Computed values

tetragonal Cd₄OF₆ (space group P4₂/nmc), neutral F vacancy defect (Vac_F) (site 1 of 2), 44-atom cell, from the pure elements / HSE06 hybrid DFT (remark: doubtful: it includes the strain energy of another functional's geometry) / formation energy: 4.62 eV